- IrAl$_6$Si$_2$ (space group P31m, No. 157), neutral vacant Al site (Va$_\text{Al}$) (4-fold site), 27-site supercell, all Δμ = 0 relative to the elemental phases: PET-OMat-S (machine-learned potential) formation enthalpy 1.24 eV
- PtPd$_2$Te$_6$ (space group P$\bar{3}$m1, No. 164), neutral O interstitial defect (O$_\text{i}$), 36-site supercell, all Δμ = 0 relative to the elemental phases: GGA-PBEsol formation enthalpy -0.02 eV
- Ti$_6$NO$_2$ (space group P$\bar{3}$1m, No. 162), neutral B interstitial defect (B$_\text{i}$), 27-site supercell, all Δμ = 0 relative to the elemental phases: HSE06 (remark: doubtful: it includes the strain energy of another functional's geometry) formation enthalpy -0.67 eV
- Pb$_3$Sn$_2$HgTe$_6$ (space group Pm, No. 6), neutral vacant Sn site (Va$_\text{Sn}$) (site 1 of 2), 24-site supercell, all Δμ = 0 relative to the elemental phases: r²SCAN (remark: doubtful: it includes the strain energy of another functional's geometry) formation enthalpy 0.79 eV
- SnZrCl$_6$ (space group R$\bar{3}$, No. 148), neutral Sn on the Zr site (Sn$_\text{Zr}$), 32-site supercell, all Δμ = 0 relative to the elemental phases: LDA (remark: doubtful: it includes the strain energy of another functional's geometry) formation enthalpy 4.53 eV
- AgCr$_4$AlS$_8$ (space group F$\bar{4}$3m, No. 216), neutral Al on the Cr site (Al$_\text{Cr}$), 28-site supercell, all Δμ = 0 relative to the elemental phases: r²SCAN+rVV10 (remark: not the ground state) formation enthalpy -0.41 eV
- Sr$_2$Au$_3$CuGa$_4$ (space group C222, No. 21), neutral vacant Au site (Va$_\text{Au}$) (4-fold site), 30-site supercell, all Δμ = 0 relative to the elemental phases: PET-OMAD-S (machine-learned potential) formation enthalpy 1.25 eV
- BaIrGa$_2$ (space group P6$_3$/mmc, No. 194), neutral interstitial Ir (Ir$_\text{i}$), 32-site supercell, all Δμ = 0 relative to the elemental phases: HSE06 (remark: doubtful: it includes the strain energy of another functional's geometry) formation enthalpy 0.94 eV